Compound	Symmetry	System	Method	Remark	Result
ZrPt₂S₂Te₄	P3m1	+2.25% equibiaxial strain in (0001)	r2SCAN+rVV10	-	density of states N(E) averaged over approximately EF ± 0.2 eV 0.433 states/eV per atom; total energy per atom referenced to zero strain 10.19 meV/atom; average in-plane stress (tensile positive) 3.006 GPa
K₂PbGeBr₆	R3	under 3 GPa	optB88-vdW	-	volume 31.0 A^3/atom
ordered CsLiMg₀.₅Zn₀.₅S₂	C222	-	DFT-PBEsol	doubtful	orientationally averaged effective hole mass (harmonic average) 0.842 m0
RhAg3Zn4	P4/mmm	-	PBEsol+DMFT	-	max. long-lived d moment (PM state) 0.039 μB; maximum short-time (τ = 0) d-shell moment 1.021 μB; mass enhancement m*/m 1.030
NaCaLaCl₆	P3	-	HISS	without LO-TO splitting	highest optical phonon frequency at Γ 243 cm-1
Lu₂SnN	R3̄m	-	DFT-PBEsol	-	C13 63.75 GPa; C33 214.3 GPa; C44 65.87 GPa; Drude plasma energy ħω_p averaged over directions 4.200 eV; in-plane Drude plasma frequency 4.880 eV; direction-averaged ρλ 20.43 10⁻¹⁶ Ω m²
NbAl₃	Pm3̄m	-	DFT-PBEsol	-	density of states N(E) averaged over approximately EF ± 0.2 eV 0.548 states/eV per atom; mean magnitude of the group velocity on the Fermi surface 5.316 10⁵ m/s; Drude plasma energy ħω_p averaged over directions 5.711 eV; direction-averaged ρλ 9.476 10⁻¹⁶ Ω m²
TaRuNiZn	F-43m	-	DFT (LDA)	-	ΔHf -0.24 eV/atom
Ga₄Pb	I4/m	-	DFT (LDA)	doubtful	density of states N(E) averaged over approximately EF ± 0.2 eV 0.410 states/eV per atom
Mn₃V₂O₈	P1̄	lattice fixed to that of Zn₃V₂O₈	DFT-HSE06	-	magnetization M 1.15 Bohr magnetons per atom
MoSiGe	P3₂12	under 9 GPa	PET-OMat-S+D3(BJ) (machine-learned potential)	-	minimum optical phonon frequency ω_min at the Γ point (imaginary modes negative) 153.3 cm-1
Be2SSe	P-4m2	at 2 GPa	PET-OMat-S (machine-learned potential)	-	lattice thermal conductivity at 300 K, averaged over x, y and z 88.95 W/m-K; phonon thermal conductivity κph in the plane normal to c at 300 K 97.39 W/m-K; lattice contribution to the c-axis thermal conductivity at 300 K 72.09 W/m-K; mean κ_lat of the monoisotopic crystal at T = 300 K 125.6 W/m-K